## LuN2 (#225)
HSE06 results
volume: 12.9 Å³/atom